We ran LAK on r2SCAN geometries on a Ga atom (bonded to 4 O at 1.80 to 1.87 Å) in amorphous Ga-Zn oxide (Ga:Zn = 5:1) (defect-free, quenched sample 7) (remark: such values missed their lab check; a learned potential made the glass) and found that its ⁷¹Ga NMR quadrupolar coupling parameter C_Q is -7.9 MHz. We ran r2SCAN molecular dynamics on the recoil ejection of H from the surface of HCl-modified Si(100) (1.7 HCl nm⁻² added to the bare p(2×2) buckled-dimer surface) (kick along the outward normal to the H atom, which has 1 H-Si bond to the surface and lies 0.51 Å below the highest atom, 1.18 nm² cell at 0 K) (remark: this method missed its lab check on differences between elements' cohesive energies; from the kinematics of one elastic head-on hit from behind, so not a sputtering threshold) and found that its He ion energy at which the maximum energy transfer equals the threshold recoil energy is 5.62 eV, its Ne ion energy at which the maximum energy transfer equals the threshold recoil energy is 19.9 eV, its Ar ion energy at which the maximum energy transfer equals the threshold recoil energy is 37.6 eV, its Kr ion energy at which the maximum energy transfer equals the threshold recoil energy is 76.8 eV, its Xe ion energy at which the maximum energy transfer equals the threshold recoil energy is 119 eV and its incident e⁻ energy at the onset of ejection by direct momentum transfer is 1.66 keV. We ran DFT-PBEsol on the Pd solute atom at the (111) surface of cubic Cu (Fm-3m, No. 225) (unreconstructed, with the B step (close-packed, with a triangular microfacet), on the vicinal (332) surface with terraces 11.7 Å wide, one Pd per 7.6 Å of step, with Pd attached to the step as an adatom) and found that its height h above the ideal (unrelaxed) step edge is -0.08 Å, its lateral distance from the unrelaxed step edge (positive towards the lower terrace) is 2.12 Å and its shortest Pd-Cu interatomic distance is 2.47 Å. We ran rev-vdW-DF2 on Al(N(CH3)2)2 adsorbed on Al/Co-terminated CoAl(110) precovered with 14.3 Al per nm² (0.91 nm² cell) and found that its minimum Al-Al bond length between adsorbate and surface is 2.75 Å, its shortest N–Al bond length between adsorbate and surface is 1.99 Å, its d(Al–N) in the adsorbate is 2.06 Å and its d(C–N) in the adsorbate is 1.48 Å. When an O atom (bonded to 2 In and 1 Ga; 2.53 Å from the defect) at interstitial H (charge -1; as H on metal; nearest metals Ga at 1.7 Å, Ga at 1.8 Å, Ga at 2.6 Å, Zn at 2.7 Å and In at 3.1 Å) in amorphous In-Ga-Zn oxide (In:Ga:Zn = 1:4:1) is calculated with LAK on r2SCAN geometries (remark: such values missed their lab check; a learned potential made the glass; usually not the lowest form at this charge), the ¹⁷O quadrupolar coupling constant C_Q is 4.39 MHz. We ran DD-r2SCAN on an aluminum antisite on the arsenic site (Al_As) in AlAs (net spin 0 μB at charge +4 and 1 μB at charge +3) (remark: one charge is never the lowest (negative U); such barriers missed their lab check, and real ones can be far lower) and found that its Marcus barrier for conduction-band electron capture by the +4 charge state is 1.36 eV, its classical hole-capture energy barrier from the crossing of the configuration-coordinate curves, initial charge +3 is 0.03 eV and its Marcus barrier for hole capture in charge state +3 is 0.03 eV. When rutile GeO2 (P42/mnm) containing 7.5×10²⁰ cm⁻³ substitutional W on Ge sites (2.08% site fraction) (periodic array of neutral dopants, at the undoped r2SCAN lattice, site symmetry mmm, no spin-orbit coupling) is calculated with TASK on r2SCAN geometries (remark: not checked against measurements; another form is close in energy, and other methods may prefer it), the band centre of the lowest spin-minority W d band within the conduction band, measured from the valence band maximum is 5.03 eV, the bottom of the lowest minority-spin W d level in the conduction band, above the valence band edge is 4.91 eV, the maximum energy of the lowest minority-spin W d-like conduction-band resonance above E_VBM is 5.15 eV, the occupancy of the lowest-energy minority-spin W d-like state in the CB is 0.0 % and the W contribution to the lowest W d level in the conduction band, minority-spin channel is 56 %. When the reaction Ni(tmeda)Cl2* → Ni(CH3N(CH3)CH2CHN(CH3)CH3)Cl2* + H* on Ni(111) (tmeda: tetramethylethylenediamine) is calculated with RPBE//rev-vdW-DF2 (remark: this method puts whole depositions too far uphill; may be bound too weakly, as this method favours another spin), the ΔE of reaction with adsorbates at infinite separation is -0.02 eV. We ran binary-encounter-Bethe (BEB) theory on G0W0 levels//ωB97X-D3(BJ) on gaseous MeCN (name: acetonitrile) (remark: this method missed its lab check) and found that its maximum of the total ionization cross section σ_ion(E) for electron collisions is 6.17 Å². We ran r2SCAN+rVV10 on Ti/anatase TiO2(101) (single adatom, bare surface) (remark: this method missed its lab check on metal adatoms; one such structure, met by chance) and found that its ΔE_ads relative to the free atom, after incorporation into or rearrangement of the surface is -6.313 eV. When W(CO)6/GaAs(110), clean surface (coverage 0.74 per nm², intact) is calculated with r2SCAN+rVV10, the deformation energy of the surface is 0.01 eV, the molecular deformation energy on adsorption is 0.01 eV, the ΔE_int of the deformed adsorbate and slab is -0.60 eV and the nonlocal dispersion component of E_ads is -0.38 eV. When the band of the torsion of OH bonded to Si (one mode per cell) at the reacting site before the step O-H* + SiMe3(OEt) → O-SiMe2(OEt)* + CH4 on amorphous SiO2 surface with 4.1 OH groups per nm² (1.5 nm² cell) is calculated with DFT-PBEsol (remark: such values missed their lab check in r2SCAN+rVV10; one small patch, and a learned potential made the glass; less sure, as it couples to atoms that were held), the harm. freq. is 566 1/cm.